PBE+U gives Co2PbF10 (C2) an a-axis length of 8.773 angstrom, a b of 6.469 angstrom, a c of 7.600 angstrom and a β (conventional cell) of 116.0 deg. WC predicts that PbSn4O9 (C2) has a formation energy from the elements of -1.49 eV atom⁻¹. rev-vdW-DF2 predicts that 1T-hafnium disulfide (P-3m1) has an incompressibility of 39 GPa. When it is measured, the bulk modulus is 31.9 GPa. LDA+SOC predicts that MnSe2 (manganese diselenide) (P-3m1) (spins parallel) has a max. atomic spin moment ms of 2.633 μ_B and a largest absolute orbital contribution to an atom's magnetic moment of 0.027 μ_B. In experiments on MnSe2 (cubic, Pa-3), the ordered moment is 5 μB (for Mn, 4.2 K). DFT-PBEsol gives rutile vanadium dioxide (+2.4% shear strain between [110] and [001]) a density of states within about 0.2 eV of the Fermi energy of 0.505 states/eV per atom, a degree of spin polarisation around EF of 82.82 %, a max. atomic spin moment ms of 1.017 μ_B, a strain energy of 2.336 meV/atom and a shearing stress of 3.214 GPa. DFT-PBEsol gives SnPt3S4Se4 (P3m1) (remark: doubtful: the gap is so narrow that the bands may be crossed or inverted) a calculated lowest direct bandgap of 0.726 eV. DFT-r2SCAN predicts that In2WO6 (C2/m) has a hole effective mass (harmonic mean over directions) of 1.534 mₑ. r2SCAN-L gives Bi2S2ICl (P3m1) a hole effective mass (harmonic mean over directions) of 1.829 mₑ. HSE06+D3(BJ) gives AuCl3 (gold(III) chloride) (P21/c) (at 8 GPa) a calculated lowest direct bandgap of 2.076 eV. DFT-PBEsol predicts that B2Al5P7 (R3m) has an electron effective mass m* of 0.38 mₑ. DFT-r2SCAN gives Ca4Zr3O10 (I4/mmm) (on the lattice of Sr4Zr3O10) a calculated lowest direct bandgap of 4.106 eV. DFT-r2SCAN predicts that GaAl2N3 (Amm2) has a volume of 10.2 Å^3/atom. rev-vdW-DF2 predicts that C16H11BrO (P21/c) (at 2 GPa) has a hole effective mass (harmonic mean over directions) of 3.224 mₑ. DFT-r2SCAN predicts that Pb7STe6 (R-3m) (at 8 GPa) has an a-axis length of 4.369 angstrom, a c of 74.57 angstrom, a density of 9.086 g/cm^3, a nearest-neighbor distance averaged over all atoms of 3.070 angstrom, a shortest Pb–X distance (X in the first shell) of 2.910 angstrom and a longest Pb bond length in the first coordination shell of 3.122 angstrom. DFT-PBEsol predicts that Ag2PuCl6 (C2/m) has a density of 4.736 g/cm^3, a nearest-neighbor distance averaged over all atoms of 2.554 angstrom, an a-axis length of 11.48 angstrom, a b of 7.278 angstrom, a c of 6.351 angstrom and a β (conventional cell) of 117.3 deg. DFT-PBEsol gives La3TiO4Cl5 (Pnma) (-1% biaxial strain in the (100) plane) an electron effective mass m* of 2.15 mₑ. DFT-PBEsol predicts that Zr5TaRu8Ga2 (P2/m) (+2.4% biaxial strain in the (100) plane) has a calculated band gap of 0.00 eV. rVV10 predicts that C9H5N (P-1) (at 0.5 GPa) (remark: doubtful: the cell isn't fully relaxed) has a lowest ω_opt(Γ) (< 0 if imaginary) of 29.30 1/cm. DFT-r2SCAN predicts that Ga8N3As4Sb (P3m1) has a formation energy from the elements of -0.12 eV atom⁻¹. DFT-PBEsol predicts that Cd3Sn2S2Te3 (R3m) (on the lattice of Mg3Sn2S2Te3) has a density of states within about 0.2 eV of the Fermi energy of 0.214 states/eV per atom. DFT (LDA) gives Mo2Ru7Co (P3m1) a net magnetization of 0.03 μ_B/atom. DFT-HSE06 gives La3YLu2O9 (P3m1) (+0.5% uniaxial strain along [0001]) a calculated band gap of 5.36 eV. DFT (LDA) predicts that HfZr2S3Te3 (Cm) (+2.4% biaxial strain in the (001) plane) has a density of states within about 0.2 eV of the Fermi energy of 0.173 states/eV per atom. PET-OMat-S (machine-learned potential) predicts that Ta3Nb4Rh6 (R-3m) has a formation energy from the elements of -0.42 eV atom⁻¹.